DFT results

1. the transition state of the gas-phase ligand exchange Ti(CH3)Cl3 + AlH3 → TiHCl3 + AlH2(CH3), singlet path, step 2 of 2: ωB97X-D3(BJ) Al-C distance (bond that the reaction forms) 2.07 Å, Al-C Mayer bond order (bond that the reaction forms) 0.64
2. transition state of the gas-phase ligand exchange Ru(C2H5)Cp(CO)2 + Al(CH3)3 → Ru(CH3)Cp(CO)2 + Al(C2H5)(CH3)2, step 1 of the 2-step singlet mechanism: ωB97X-D3(BJ) Al-C distance (bond that the reaction forms) 2.37 Å, Al-C Mayer bond order (bond that the reaction forms) 0.27
3. intermediate in the gas-phase ligand metathesis Al(CH3)3 + AlH3 → AlH(CH3)2 + AlH2(CH3), spin multiplicity 1, containing both the breaking and the forming bonds: ωB97X-D3(BJ) Al-C distance (bond that the reaction breaks) 2.15 Å, Al-C Mayer bond order (bond that the reaction breaks) 0.56, Al-H distance (bond that the reaction breaks) 1.71 Å, Al-H Mayer bond order (bond that the reaction breaks) 0.48, Al-H distance (bond that the reaction forms) 1.74 Å, Al-H Mayer bond order (bond that the reaction forms) 0.44
4. gaseous AlMe2(NHEt): PBE0-D3(BJ) Al-C distance (centre to ligand) 1.956 Å, Al-N distance (centre to ligand) 1.776 Å, intrinsic atomic orbital charge on the central Al 1.16 e, Bader charge on the central Al 2.33 e
5. gaseous AlMe(NEtMe)⁻, singlet, anion of: (ethylmethylamido)(methyl)aluminium: ωB97X-D3(BJ) Al-C distance (center to ligand) 2.054 Å, Al-N distance 1.876 Å, C-Al-N angle 100 degrees
6. the transition state of the gas-phase ligand exchange Rh(C2H4)2Cp + Al(CH3)3 → Rh(C2H4)2(CH3) + Al(CH3)2Cp, singlet path, step 1 of 2: ωB97X-D3(BJ) Al-C distance (bond that the reaction forms) 2.39 Å, Al-C Mayer bond order (bond that the reaction forms) 0.40
7. reactant complex of the gas-phase ligand exchange Ir(EtCp)(chd) + AlCl3 → Ir(chd)Cl + Al(EtCp)Cl2, singlet; chd: 1,3-cyclohexadiene: ωB97X-D3(BJ) Al-C distance (bond that the reaction forms) 2.22 Å, Al-C Mayer bond order (bond that the reaction forms) 0.51
8. gas-phase reaction Al(CH3)3 + cyclo[OSiH2OSiH2OSiH2] → Al(OSiH2OSiH2OSiH2CH3)(CH3)2, second reactant: a molecular model of a siloxane ring of three Si; surface modeled: silica: ωB97X-D3(BJ) (remark: the new group bends back onto the metal, which a surface may not allow) Al-C distance (broken bond, in the product) 4.18 Å, Al-C Mayer bond order (broken bond, in the product) 0.00, Al-O distance (new bond in the product) 1.75 Å, Al-O Mayer bond order (new bond in the product) 0.94, Si-C distance (new bond in the product) 1.85 Å, Si-C Mayer bond order (new bond in the product) 1.16
9. TS structure for the gas-phase reaction between Al(CH3)3 and Si(OH)2(OSiH3)2 forming Al(OSi(OH)(OSiH3)2)(CH3)2 with loss of CH4, singlet path; second reactant: a molecular model of a geminal silanol; surface modeled: silica: ωB97X-D3(BJ) Al-C distance (breaking bond) 2.10 Å, Al-C Mayer bond order (breaking bond) 0.74, H-O distance (breaking bond) 1.14 Å, H-O Mayer bond order (breaking bond) 0.49, Al-O distance (forming bond) 1.91 Å, Al-O Mayer bond order (forming bond) 0.53
10. intermediate of the gas-phase ligand exchange Ni(CH2CHCH2)Cp + Al(CH3)3 → Ni(CH2CHCH2)(CH3) + Al(CH3)2Cp, spin multiplicity 1, containing both the breaking and the forming bonds: ωB97X-D3(BJ) Al-C distance (bond that the reaction forms) 2.14 Å, Al-C Mayer bond order (bond that the reaction forms) 0.79
11. the transition state of the gas-phase ligand exchange WH2Cp2 + Al(CH3)3 → WH2(CH3)Cp + Al(CH3)2Cp, singlet path: ωB97X-D3(BJ) Al-C distance (forming bond) 2.54 Å, Al-C Mayer bond order (forming bond) 0.28
12. gaseous Al(CH2SiMe3)Cl2⁻, doublet, anion of: dichloro(trimethylsilylmethyl)aluminium: ωB97X-D3(BJ) Al-C distance (center to ligand) 1.990 Å, Al-Cl distance (center to ligand) 2.214 Å, smallest C-Al-Cl angle 107 degrees, largest C-Al-Cl angle 110 degrees, Cl-Al-Cl angle 106 degrees